Computed values

crystal & space group & method & remark & alloy formation enthalpy from the P-3m1 parent compounds HfZrS4 and HfTiS4 [meV/atom] \\
\hline
Hf4Zr3TiS16 & P-3m1 & rev-vdW-DF2 & doubtful: it includes the strain energy of another functional's geometry & 2.044 \\
Hf4ZrTi3S16 & P-3m1 & LDA & doubtful: it includes the strain energy of another functional's geometry & 1.807 \\